Calculated properties

| Crystal | Case | Functional | Remark | Result |
|---|---|---|---|---|
| the reaction SiCl3I* → SiCl3* + I* on Si-terminated NbSi2(10-12) | - | harmonic transition-state theory on r²SCAN+rVV10//rev-vdW-DF2 | the same calculation in rev-vdW-DF2 missed its lab check on barriers | log10 of the forward rate constant in s⁻¹ (200 °C) 9.3; log10 of the forward rate constant in s⁻¹ (300 °C) 9.9; log10 of the forward rate constant in s⁻¹ (400 °C) 10.3; log10 of the backward rate constant in s⁻¹ (300 °C, per site at unit coverages) -2.3; log10 of the reaction probability per collision from the gas (300 °C) -2.2 |
| O–Si bond scission of SiO* to O* + Si* over Ru(10-15) | - | harmonic transition-state theory on r²SCAN+rVV10//rev-vdW-DF2 | the same calculation in rev-vdW-DF2 missed its lab check on barriers; the saddle has no imaginary mode on a rigid slab | log10 of the forward rate constant in s⁻¹ (200 °C) -0.3; log10 of the forward rate constant in s⁻¹ (300 °C) 2.0; log10 of the forward rate constant in s⁻¹ (400 °C) 3.6; log10 of the backward rate constant in s⁻¹ (300 °C, per site at unit coverages) 0.1; log10 of the reaction probability per collision from the gas (300 °C) 0.0 |
| *CH2CC → *CHCC + *H on CoSi2(111) (Si-terminated) | - | harmonic transition-state theory on optB88-vdW//rev-vdW-DF2 | the same calculation in rev-vdW-DF2 missed its lab check on barriers | log10 of the forward rate constant in s⁻¹ (200 °C) 2.1; log10 of the forward rate constant in s⁻¹ (300 °C) 4.1; log10 of the forward rate constant in s⁻¹ (400 °C) 5.4; log10 of the backward rate constant in s⁻¹ (300 °C, per site at unit coverages) 7.5 |
| splitting of surface-bound SiOC(CH3)(CHC(CH3)(O)) into surface-bound acac and one Si adatom on the (111) face of Cu | acac: acetylacetonate | harmonic transition-state theory on RPBE//rev-vdW-DF2 | - | log10 of the forward rate constant in s⁻¹ (200 °C) 1.9; log10 of the forward rate constant in s⁻¹ (300 °C) 3.8; log10 of the forward rate constant in s⁻¹ (400 °C) 5.1; log10 of the backward rate constant in s⁻¹ (300 °C, per site at unit coverages) 11.8 |
| dissociation AlH(acac)* → AlH* + acac* on the Al/Rh-terminated RhAl(110) surface | acac: acetylacetonate | harmonic transition-state theory on rev-vdW-DF2 | this method missed its lab check on barriers; the saddle has no imaginary mode on a rigid slab; DFT didn't follow the whole path | log10 of the forward rate constant in s⁻¹ (200 °C) -9.0; log10 of the forward rate constant in s⁻¹ (300 °C) -5.5; log10 of the forward rate constant in s⁻¹ (400 °C) -3.0; log10 of the backward rate constant in s⁻¹ (300 °C, per site at unit coverages) 8.1 |
| surface reaction Zn(C2H5)2F_ads → Zn(C2H5)F_ads + C2H5_ads over W(110) | - | harmonic transition-state theory on rev-vdW-DF2 | this method missed its lab check on barriers; an adsorbate has partly split | log10 of the forward rate constant in s⁻¹ (200 °C) 12.5; log10 of the forward rate constant in s⁻¹ (300 °C) 12.7; log10 of the forward rate constant in s⁻¹ (400 °C) 12.8; log10 of the backward rate constant in s⁻¹ (300 °C, per site at unit coverages) 5.1 |
| the reaction Mo(C2H5)* → Mo* + C2H5* on Mo(110) | - | harmonic transition-state theory on RPBE//rev-vdW-DF2 | - | log10 of the forward rate constant in s⁻¹ (200 °C) 10.2; log10 of the forward rate constant in s⁻¹ (300 °C) 10.6; log10 of the forward rate constant in s⁻¹ (400 °C) 10.9; log10 of the backward rate constant in s⁻¹ (300 °C, per site at unit coverages) 9.1 |
| Ir(CH2CHCH2)2* + O* → Ir(CH2CHCH2)* + CH2CH(CH2)O* on Ir(111) | - | harmonic transition-state theory on RPBE//rev-vdW-DF2 | the barrier may be far too high, as the path may not begin at the reactant's lowest pose; only an estimate, as no saddle converged | log10 of the forward rate constant in s⁻¹ (200 °C, per site at unit coverages) -6.3; log10 of the forward rate constant in s⁻¹ (300 °C, per site at unit coverages) -2.9; log10 of the forward rate constant in s⁻¹ (400 °C, per site at unit coverages) -0.5; log10 of the backward rate constant in s⁻¹ (300 °C, per site at unit coverages) -3.9 |
| Ta(CH3)2Cl* → Ta(CH3)Cl* + CH3* on Al-terminated Al3Ta(110) | - | harmonic transition-state theory on r²SCAN+rVV10//rev-vdW-DF2 | the same calculation in rev-vdW-DF2 missed its lab check on barriers; the saddle is mainly another motion than the bond's breaking | log10 of the forward rate constant in s⁻¹ (200 °C) 7.0; log10 of the forward rate constant in s⁻¹ (300 °C) 8.2; log10 of the forward rate constant in s⁻¹ (400 °C) 9.0; log10 of the backward rate constant in s⁻¹ (300 °C, per site at unit coverages) 8.5 |
| *CH3C(CH2)NCHC → *CH2C(CH2)NCHC + *H on NiSi2(111) (Si-terminated) | - | harmonic transition-state theory on rev-vdW-DF2 | this method missed its lab check on barriers | log10 of the forward rate constant in s⁻¹ (200 °C) 6.4; log10 of the forward rate constant in s⁻¹ (300 °C) 7.4; log10 of the forward rate constant in s⁻¹ (400 °C) 8.1; log10 of the backward rate constant in s⁻¹ (300 °C, per site at unit coverages) 5.1 |
| reaction cyclo[CH(SiH)CHCHCHCH]* → (Cp)* + SiH* on Si-terminated ZrSi2(021) (axes c < a < b) | - | harmonic transition-state theory on optB88-vdW//rev-vdW-DF2 | the same calculation in rev-vdW-DF2 missed its lab check on barriers | log10 of the forward rate constant in s⁻¹ (200 °C) 11.0; log10 of the forward rate constant in s⁻¹ (300 °C) 11.5; log10 of the forward rate constant in s⁻¹ (400 °C) 12.0; log10 of the backward rate constant in s⁻¹ (300 °C, per site at unit coverages) 6.1 |
| the reaction CH2C(O)CHCHCHCH* + O* → CH2C(O)CHCCHCH* + OH* on Rh(111) | - | harmonic transition-state theory on rev-vdW-DF2 | this method missed its lab check on barriers | log10 of the forward rate constant in s⁻¹ (200 °C, per site at unit coverages) -0.9; log10 of the forward rate constant in s⁻¹ (300 °C, per site at unit coverages) 1.6; log10 of the forward rate constant in s⁻¹ (400 °C, per site at unit coverages) 3.4; log10 of the backward rate constant in s⁻¹ (300 °C, per site at unit coverages) 2.8 |
| decomposition RhH(PF3)2* → Rh(PF3)2* + H* over MnP-structured RhSi (011), Si termination, axes b < a < c | - | harmonic transition-state theory on r²SCAN+rVV10//rev-vdW-DF2 | the same calculation in rev-vdW-DF2 missed its lab check on barriers | log10 of the forward rate constant in s⁻¹ (200 °C) 8.6; log10 of the forward rate constant in s⁻¹ (300 °C) 9.5; log10 of the forward rate constant in s⁻¹ (400 °C) 10.1; log10 of the backward rate constant in s⁻¹ (300 °C, per site at unit coverages) 8.7 |
| the reaction Pt(MeCp)* + H* → Pt* + MeCpH* on Si-terminated PtSi(011) (axes b < a < c) | MeCpH: 1-methylcyclopentadiene | harmonic transition-state theory on RPBE//rev-vdW-DF2 | the saddle is only one stage's, and another may be higher; DFT didn't follow the whole path; the saddle is mainly another motion than the bond's breaking | log10 of the forward rate constant in s⁻¹ (200 °C, per site at unit coverages) -7.5; log10 of the forward rate constant in s⁻¹ (300 °C, per site at unit coverages) -4.2; log10 of the forward rate constant in s⁻¹ (400 °C, per site at unit coverages) -2.0; log10 of the backward rate constant in s⁻¹ (300 °C, per site at unit coverages) -0.2 |
| reaction AlCpI* → AlI* + (Cp)* on Al-terminated θ-CuAl2(001) | - | harmonic transition-state theory on rev-vdW-DF2 | this method missed its lab check on barriers | log10 of the forward rate constant in s⁻¹ (200 °C) 9.0; log10 of the forward rate constant in s⁻¹ (300 °C) 9.3; log10 of the forward rate constant in s⁻¹ (400 °C) 9.5; log10 of the backward rate constant in s⁻¹ (300 °C, per site at unit coverages) 8.7 |
| reaction Mo(N(CH3)2)(NH)* + H* → Mo(NH)* + HN(CH3)2* on Mo/N-terminated β-Mo2N(001) | - | harmonic transition-state theory on optB88-vdW//rev-vdW-DF2 | the same calculation in rev-vdW-DF2 missed its lab check on barriers; the saddle is only one stage's, and another may be higher; a much lower path may exist; DFT didn't follow the whole path | log10 of the forward rate constant in s⁻¹ (200 °C, per site at unit coverages) -8.9; log10 of the forward rate constant in s⁻¹ (300 °C, per site at unit coverages) -5.0; log10 of the forward rate constant in s⁻¹ (400 °C, per site at unit coverages) -2.3 |
| CH2CC(ads) → CHCC(ads) + H(ads) on CoSi(100) with mixed Co/Si termination | - | harmonic transition-state theory on RPBE//rev-vdW-DF2 | - | log10 of the forward rate constant in s⁻¹ (200 °C) 2.9; log10 of the forward rate constant in s⁻¹ (300 °C) 4.6; log10 of the forward rate constant in s⁻¹ (400 °C) 5.8; log10 of the backward rate constant in s⁻¹ (300 °C, per site at unit coverages) 7.4 |
| CHCC* → CH* + C2* on Al-terminated RuAl(100) | - | harmonic transition-state theory on rev-vdW-DF2 | this method missed its lab check on barriers | log10 of the forward rate constant in s⁻¹ (200 °C) -6.5; log10 of the forward rate constant in s⁻¹ (300 °C) -3.1; log10 of the forward rate constant in s⁻¹ (400 °C) -0.6; log10 of the backward rate constant in s⁻¹ (300 °C, per site at unit coverages) 3.5 |
| hydrogen transfer from adsorbed Ta(NH2)Cl5 to the N-terminated ε-TaN(10-11) surface to form adsorbed Ta(NH)Cl5 | - | harmonic transition-state theory on r²SCAN+rVV10//rev-vdW-DF2 | the same calculation in rev-vdW-DF2 missed its lab check on barriers | log10 of the forward rate constant in s⁻¹ (200 °C) 9.3; log10 of the forward rate constant in s⁻¹ (300 °C) 9.9; log10 of the forward rate constant in s⁻¹ (400 °C) 10.4; log10 of the backward rate constant in s⁻¹ (300 °C, per site at unit coverages) -7.6 |
| reaction Ti(CH3NCH2)* → Ti* + CH3NCH2* on Si-terminated TiSi(210) (axes b < c < a) | - | harmonic transition-state theory on RPBE//rev-vdW-DF2 | - | log10 of the forward rate constant in s⁻¹ (200 °C) -0.6; log10 of the forward rate constant in s⁻¹ (300 °C) 1.8; log10 of the forward rate constant in s⁻¹ (400 °C) 3.5; log10 of the backward rate constant in s⁻¹ (300 °C, per site at unit coverages) 10.1 |
| elementary step CHNC* → CH* + CN* on Si-terminated IrSi(011) (b < a < c setting) | - | harmonic transition-state theory on rev-vdW-DF2 | this method missed its lab check on barriers | log10 of the forward rate constant in s⁻¹ (200 °C) 2.6; log10 of the forward rate constant in s⁻¹ (300 °C) 4.4; log10 of the forward rate constant in s⁻¹ (400 °C) 5.7; log10 of the backward rate constant in s⁻¹ (300 °C, per site at unit coverages) 7.4 |
| the reaction Si2H6* + Cl* → SiH3SiH2* + HCl* on Ni-terminated δ-Ni2Si(100) (axes b < a < c) | - | harmonic transition-state theory on optB88-vdW//rev-vdW-DF2 | the same calculation in rev-vdW-DF2 missed its lab check on barriers | log10 of the forward rate constant in s⁻¹ (200 °C, per site at unit coverages) 0.2; log10 of the forward rate constant in s⁻¹ (300 °C, per site at unit coverages) 2.5; log10 of the forward rate constant in s⁻¹ (400 °C, per site at unit coverages) 4.1 |
| reaction Ni(dmap)2* + O* → Ni(CH3N(CH3)CH2C(CH3)O)(dmap)* + OH* on Ni(111) | dmap: 1-dimethylamino-2-propoxide | harmonic transition-state theory on optB88-vdW//rev-vdW-DF2 | the same calculation in rev-vdW-DF2 missed its lab check on barriers | log10 of the forward rate constant in s⁻¹ (200 °C, per site at unit coverages) 0.8; log10 of the forward rate constant in s⁻¹ (300 °C, per site at unit coverages) 3.1; log10 of the forward rate constant in s⁻¹ (400 °C, per site at unit coverages) 4.7; log10 of the backward rate constant in s⁻¹ (300 °C, per site at unit coverages) 3.9 |
| the reaction CH3Br* → CH3* + Br* on Si-terminated C54-TiSi2(111) | - | harmonic transition-state theory on rev-vdW-DF2 | this method missed its lab check on barriers | log10 of the forward rate constant in s⁻¹ (200 °C) 5.4; log10 of the forward rate constant in s⁻¹ (300 °C) 6.7; log10 of the forward rate constant in s⁻¹ (400 °C) 7.6; log10 of the backward rate constant in s⁻¹ (300 °C, per site at unit coverages) -3.9; log10 of the reaction probability per collision from the gas (300 °C) -5.3 |